Simulation summary

Tetraisopropoxohafnium adsorbed on a full inhibitor layer of aniline (bound by aniline → C6H6N* + ½ H2; 2.7 per nm²), less one molecule per cell, on W (110), bare (1.48 nm² cell) was studied in rev-vdW-DF2//r2SCAN+rVV10 (remark: not checked against measurements), where its energy change on adsorption of the intact molecule (negative if bound) equals -0.98 eV.